DFT results

At the PBE0-D3(BJ) level, the gas-phase reaction Se(iBu)Cl → SeCl + iBu shows a BDE_298 of 255.9 kJ/mol and a reaction entropy at 298 K and 1 bar of 171 J/(mol K). At the ωB97M(2)//PBE0-D3(BJ) level, the gas-phase reaction ZnH(SMe) → ZnH + SMe (remark: not checked against measurements) shows a BDE_298 of 331.0 kJ/mol. At the PBE0-D3(BJ) level, the gas-phase reaction SiMe2F2 → SiMe2F + F shows a BDE_298 of 654.3 kJ/mol and a reaction entropy at 298 K and 1 bar of 151 J/(mol K). According to CCSD(T)//PBE0-D3(BJ), the gas-phase reaction RhCp(CO)(NCMe) → RhCp(CO) + MeCN (NCMe: acetonitrile) (remark: not checked against measurements; a ground state's spin is unsure) has a BDE_298 of 135.8 kJ/mol. According to CCSD(T)//PBE0-D3(BJ), the gas-phase reaction WF → W + F (remark: a ground state's spin is unsure) has a BDE_298 of 512.6 kJ/mol. According to CCSD(T)//PBE0-D3(BJ), the gas-phase reaction Rh(hfac)(C2H4)2 → Rh(C2H4)2 + hfac (hfac: hexafluoroacetylacetonato) (remark: not checked against measurements) has a BDE_298 of 415.5 kJ/mol. According to PBE0-D3(BJ), the gas-phase reaction BCl2(SH) → BCl2 + SH (remark: not checked against measurements) has a BDE_298 of 432.6 kJ/mol and a reaction entropy at 298 K and 1 bar of 155 J/(mol K). According to r2SCAN-D4//PBE0-D3(BJ), the gas-phase reaction SeMe(OH) → SeMe + OH (remark: not checked against measurements) has a BDE_298 of 258.0 kJ/mol. At the ωB97M(2)//PBE0-D3(BJ) level, the gas-phase reaction TaCl → Ta + Cl (remark: spin-orbit coupling is treated only roughly; a ground state's spin is unsure; the program warned about an electronic state) shows a BDE_298 of 406.9 kJ/mol. According to r2SCAN-D4//PBE0-D3(BJ), the gas-phase reaction Sb(tBu)3 → Sb(tBu)2 + tBu has a BDE_298 of 164.4 kJ/mol. At the ωB97M(2)//PBE0-D3(BJ) level, the gas-phase reaction Ti(SiH3)Cl3 → Ti(SiH3)Cl2 + Cl shows a BDE_298 of 425.8 kJ/mol. At the r2SCAN-D4//PBE0-D3(BJ) level, the gas-phase reaction Si(NMe2)2(OiPr)2 → Si(NMe2)(OiPr)2 + NMe2 (remark: not checked against measurements) shows a BDE_298 of 389.9 kJ/mol. According to ωB97M(2)//PBE0-D3(BJ), the gas-phase reaction Sn(NH2)2(NMe2)2 → Sn(NH2)(NMe2)2 + NH2 (remark: not checked against measurements) has a BDE_298 of 304.1 kJ/mol. According to CCSD(T)//PBE0-D3(BJ), the gas-phase reaction YCl2(NiPr2) → YCl2 + NiPr2 (remark: not checked against measurements) has a BDE_298 of 389.2 kJ/mol. At the ωB97M(2)//PBE0-D3(BJ) level, the gas-phase reaction AlBr3(py) → AlBr3 + pyridine (py: pyridine) (remark: this method missed its lab check) shows a BDE_298 of 167.8 kJ/mol. According to CCSD(T)//PBE0-D3(BJ), the gas-phase reaction AlMe2Br → AlMeBr + Me (remark: not checked against measurements) has a BDE_298 of 342.9 kJ/mol.